First-principles data

According to ωB97M-V/SMD//B3LYP-D4, the aqueous cleavage of the Si-Si bond of Si(AsH2)(SiH3)(OH)-SiH3 (a cluster model of silicon with arsenic) by OH⁻ (associative attack at 1 molar etchant, with 3 more water molecules included explicitly) (remark: this method missed its lab check) has a ΔE_elec of the reactant complex vs. separated reactants of -80.1 kJ/mol, an electronic energy ΔE of the first TS (formation of the silicon-oxygen bond) with the isolated reactants as zero of -36.6 kJ/mol, an Eel(INT1, adduct) − Eel(separated reactants) of -75.4 kJ/mol, a ΔE‡_elec (separated reactants → TS2, Si–Si bond rupture) of -52.6 kJ/mol, a ΔEel(separated reactants → IM2, bond broken and new group on the central atom) of -67.8 kJ/mol and a relative electronic energy of TS3 (H transfer, separated reactants set to zero) of -56.0 kJ/mol.
According to ωB97M-V/SMD//B3LYP-D4, the aqueous cleavage of the Si-N bond of Si(OPO(OH)2)(OH)2-NHSiH3 (a cluster model of nitride in phosphoric acid) by HF with H3O⁺ (3 further explicit waters, etchant at 1 mol/L, its parts already together, associative path) (remark: this method missed its lab check) has a ΔE_elec of the reactant complex vs. separated reactants of -73.3 kJ/mol, an Eel(TS1) − Eel(separated reactants) for Si–F bond formation with H transfer of -71.3 kJ/mol, an electronic energy of INT (adduct) relative to infinitely separated reactants of -130.5 kJ/mol, an electronic energy change from the isolated reactants to transition state 2 (Si-N bond dissociation) of -106.9 kJ/mol and a product complex (PC) electronic energy relative to infinitely separated reactants of -152.1 kJ/mol.
At the ωB97M-V/SMD//B3LYP-D4 level, the aqueous cleavage of the Si-O bond of Si(CH3)3-OSi(OH)3 (a cluster model of a silylated oxide or low-k film) by water (helped by H3PO4) (direct mechanism with no adduct intermediate, 3 additional explicit waters, etchant concentration 1 mol/L) (remark: this method missed its lab check) shows a ΔE_elec of the reactant complex vs. separated reactants of -46.8 kJ/mol, an electronic energy of the transition state relative to the separated reactants (Si-O forms, Si-O breaks and 2 H transfers) of 19.9 kJ/mol and a product complex (PC) electronic energy relative to infinitely separated reactants of -40.5 kJ/mol.
At the ωB97M-V/SMD//B3LYP-D4 level, the breaking of the Si-C bond by H2O attack on Si(CH3)2(OH)-CH3 (a molecular model of low-k organosilicate) in aqueous media (3 further explicit waters, in pure water, dissociative path) (remark: this method missed its lab check) shows a ΔE_elec of the reactant complex vs. separated reactants of -27.0 kJ/mol, an electronic energy of the first transition state relative to the separated reactants (Si-C breaks and 3 H transfers) of 163.1 kJ/mol, an electronic energy of the intermediate relative to the separated reactants (with the bond broken and nothing in its place) of 87.3 kJ/mol and a product complex (PC) electronic energy relative to infinitely separated reactants of -118.8 kJ/mol.